Simulation summary

According to DFT-r2SCAN, Ba₃Ir₄Si₁₆ in I4/mmm has an E_form of -0.4 eV atom⁻¹. At the DFT-r2SCAN level, LaIrPtAl₂ in P4/nmm shows an E_form of -1.1 eV atom⁻¹.